Crystal & Space group & Case & Method & Remark & Result & lab value \\
\hline
Mn2YGeSi & - & film with its surfaces parallel to the (100) planes, approximately 8 Å thick, with Cr on the outermost Mn sites & HSE06 & - & net magnetic moment μ 1.50 μ_B/atom & - \\
Y3MgBa3Se8 & R-3m & neutral interstitial Se, 30 atoms per supercell, pure elements as reference & PBEsol & - & E_f 0.35 eV & - \\
barium zirconate & I4/mcm & Sr atom occupying a Ba lattice site, sublattice concentration 1/8 & r2SCAN & - & ΔE_sub 0.24 eV & - \\
K2PbHgCl6 & R3 & Ba substituting for K (site 2 of 2), 1 in 6 & PBEsol & - & net spin magnetization integrated over the cell 1 Bohr magnetons; largest atomic spin magnetic moment 0.359 Bohr magnetons & - \\
Co2IrW & - & film with its surfaces parallel to the (010) planes, approximately 9 Å in thickness, {10-10}-oriented in the parent hexagonal frame, ruthenium in place of the outermost iridium & PBEsol & - & DOS near E_F (about ±0.2 eV) 1.075 states/eV per atom; spin polarization near the Fermi level 14.46 %; largest atomic spin magnetic moment 0.474 Bohr magnetons & - \\
LiMnO2 & Fddd & neutral Li-on-Mn antisite, 32-atom cell & r2SCAN & - & calculated largest energy gap near the Fermi level 0.269 eV; calculated HOMO-LUMO gap 0.000 eV & - \\
Zn2Co2Cr & I4/mmm & - & BLYP & - & DOS near E_F (about ±0.4 eV) 0.753 states/eV per atom & - \\
BiIrS & P213 & - & HSE06 & - & a 6.146 Å; mass density 12.40 g/cm^3; average nearest-neighbor distance ⟨d_NN⟩ 2.503 Å; average distance between Bi and its 4 nearest neighbours 2.656 Å & a = 6.143 Å (pyrite type, 298 K, ordered), density 12.41 g/cm³ (pyrite type, 298 K, ordered, X-ray density) \\
Mo2ReSnS8 & Imm2 & W substituting for Mo, 1 in 4 & r2SCAN+rVV10 & - & a 3.224 Å; lattice parameter b 24.51 Å; c lattice constant 5.811 Å; average distance from the impurity site to the 6 nearest atoms 2.427 Å; atomic volume change ΔΩ/Ω_0 0.067 % & - \\
Nb4Ta2C3 & Cm & W atom occupying a Nb lattice site (site 4 of 4), sublattice concentration 1/12 & MS0 & doubtful: it includes the strain energy of another functional's geometry & ΔE_sub 0.72 eV & - \\
Co2Cu5 & R-3m & - & r2SCAN & - & a 2.505 Å; c lattice constant 43.40 Å; mass density 9.199 g/cm^3; average nearest-neighbor distance ⟨d_NN⟩ 2.480 Å; minimum interatomic distance 2.416 Å & - \\
AgPdZrMg(110) surface & F-43m & t_film = 18.6 Å & HSE06 & - & DOS near E_F (about ±0.2 eV) 0.510 states/eV per atom & - \\